Calculations on Cd1 Mg1 Se2 [#115] with GGA-PBEsol yield an elastic constant C33 of 59.02 GPa, an elastic constant C44 of 21.74 GPa, a Poisson's ratio (Hill average) of 0.363, a longitudinal speed of sound in a polycrystal of 3.939 km/s, a transverse speed of sound in a polycrystal of 1.826 km/s and an elastic Debye temperature of 203.7 K.